First-principles data

[optB88-vdW] TaWN2 [P4/mmm, tetragonal], with the lattice vectors of TaNbN2 (remark: doubtful): avg. Fermi velocity v_F = 5.986 10⁵ m/s
[GGA-PBE] InNaO [P4/mmm, tetragonal] (remark: doubtful): avg. Fermi velocity v_F = 5.841 10⁵ m/s
[DFT-LDA] NiAs-type MoN [P63/mmc] (remark: doubtful): avg. Fermi velocity v_F = 3.824 10⁵ m/s, modulus of elasticity (Hill average) = 372.5 GPa, elastic stiffness coefficient c11 = 609.5 GPa, elastic stiffness coefficient c13 = 268.4 GPa, elastic stiffness coefficient c33 = 636.8 GPa, Hill-averaged Poisson ratio = 0.340
[BLYP] Ni3Fe [Fm-3m, cubic]: avg. Fermi velocity v_F = 2.566 10⁵ m/s, largest local magnetic moment (spin contribution) = 2.792 μ_B; vs observed: Ni3Fe (phase not stated): ordered moment 2.91 μB (for Fe)
[GGA-PBEsol] ZrN [P63/mmc, hexagonal], (0001) biaxial strain, ε = +1.6% (remark: doubtful): avg. Fermi velocity v_F = 4.655 10⁵ m/s
[LDA (VWN)] hexagonal close-packed Mg, under an applied pressure of 3 GPa: avg. Fermi velocity v_F = 9.995 10⁵ m/s
[DFT-LDA] 1T-TiSe2, (0001) biaxial strain, ε = +1%: avg. Fermi velocity v_F = 4.211 10⁵ m/s, E_strained − E_unstrained = 1.230 meV/atom, mean biaxial stress (tension positive) = 1.417 GPa
[GGA-PBEsol] WNb2 [P-3m1, trigonal], (0001) biaxial strain, ε = +0.5% (remark: doubtful): avg. Fermi velocity v_F = 4.992 10⁵ m/s
[GGA-PBE] Ti2Cd [I4/mmm, tetragonal], with the lattice vectors of Hf2Cd: avg. Fermi velocity v_F = 2.251 10⁵ m/s
[GGA-PBEsol] InAl2 [I4/mmm, tetragonal], under an applied pressure of 4 GPa: avg. Fermi velocity v_F = 12.73 10⁵ m/s
[GGA-PBE] CoAg2Cu [P-6m2, hexagonal], (0001) biaxial strain, ε = +0.5%: avg. Fermi velocity v_F = 4.456 10⁵ m/s, degree of spin polarisation around E_F = -54.67 %, largest local magnetic moment (spin contribution) = 1.817 μ_B, E_strained − E_unstrained = 0.364 meV/atom, mean biaxial stress (tension positive) = 1.143 GPa
[optB88-vdW] cubic ZrAl3 (remark: doubtful): avg. Fermi velocity v_F = 6.879 10⁵ m/s
[WC] AgCuAuSn [F-43m, cubic]: avg. Fermi velocity v_F = 11.24 10⁵ m/s
[PBE+D3(BJ)] RbLiAu2 [P4/mmm, tetragonal], under an applied pressure of 4 GPa (remark: doubtful): avg. Fermi velocity v_F = 5.870 10⁵ m/s
[r²SCAN] Sn [Pm-3m], at 0.5 GPa (remark: doubtful): avg. Fermi velocity v_F = 13.72 10⁵ m/s
[DFT-LDA] Ni3Al [Fm-3m, cubic]: avg. Fermi velocity v_F = 3.243 10⁵ m/s
[PBEsol+SOC] PtNiS2 [Pmmm, orthorhombic] (remark: doubtful): avg. Fermi velocity v_F = 2.543 10⁵ m/s
[r²SCAN] SnAg2Cu [Fm-3m, cubic], under an applied pressure of 12 GPa (remark: doubtful): avg. Fermi velocity v_F = 13.13 10⁵ m/s
[DFT-LDA] HfTiSi2 [Cmmm] (remark: doubtful): avg. Fermi velocity v_F = 4.032 10⁵ m/s
[WC] L12 Ag3In, (111) biaxial strain, ε = +0.8%: avg. Fermi velocity v_F = 11.71 10⁵ m/s
[GGA-PBE] NbWMo [P3m1], -3% biaxial strain in the (0001) plane: avg. Fermi velocity v_F = 7.546 10⁵ m/s
[optB86b-vdW] CoNi2 [Fm-3m, cubic]: avg. Fermi velocity v_F = 1.339 10⁵ m/s, degree of spin polarisation around E_F = -79.22 %, largest local magnetic moment (spin contribution) = 1.728 μ_B
[AM05+SOC] Pb2SbCl [P4/mmm, tetragonal] (remark: doubtful): avg. Fermi velocity v_F = 5.016 10⁵ m/s
[revPBE] NiCoO2 [R-3m, rhombohedral], with the lattice vectors of PtCoO2: avg. Fermi velocity v_F = 1.471 10⁵ m/s, largest local magnetic moment (spin contribution) = 0.819 μ_B